free-standing 2H-WSe2 monolayer with an adsorbed Cr atom; HSE (remark: such sites, shapes and spins missed their lab check); h_Cr above the outer atomic plane (q = 0): 2.01 Å; Bader charge of Cr for the defect in charge state 0: 0.40 e